Compound & Symmetry & Method & Remark & Heat of formation [eV atom⁻¹] & observed \\
\hline
Hf4PtZn & Cmmm, orthorhombic & BLYP & doubtful: it includes the strain energy of another functional's geometry & -0.49 & - \\
Rb2NaRhI5Br & Cm, monoclinic & DFT-r2SCAN & - & -1.29 & - \\
HfZr2MoN4 & P2/m, monoclinic & DFT-HSE06 & - & -1.43 & - \\
HgZn3Te3S & Cm, monoclinic & PET-OMAD-S (machine-learned potential) & - & -0.37 & - \\
In4PBi2Sb & P-4m2, tetragonal & MS-B86bl & - & -0.03 & - \\
Rh3AgGa2 & P2/m & DFT-r2SCAN & - & -0.41 & - \\
La3ScS4 & Pm-3m, cubic & r²SCAN-L & - & -2.17 & - \\
GaIn3P3Sb & Cm, monoclinic & MS-B86bl & - & -0.12 & - \\
Ba4Po3Te & Pm-3m, cubic & DFT-HSE06 & - & -1.88 & - \\
KNaSiF6 & P312, trigonal & DFT-r2SCAN & - & -3.36 & - \\
MgCN2 & R-3m, rhombohedral & rVV10 & doubtful: it includes the strain energy of another functional's geometry & -0.77 & formation enthalpy -60.3 kcal/mol (298 K) \\
NiCu2 & P-3m1 & DFT-PBEsol & - & 0.00 & - \\
ZrIn6 & Fm-3m, cubic & MS-PBEl & - & -0.15 & - \\
Bi2OS2 & P4/nmm, tetragonal & optB88-vdW & - & -0.86 & - \\
AuInSn & R-3m, rhombohedral & DFT (LDA) & doubtful: it includes the strain energy of another functional's geometry & -0.21 & - \\
TiPt3S3Se5 & Pm, monoclinic & vdW-DF3-opt1 & doubtful: it includes the strain energy of another functional's geometry & -0.60 & - \\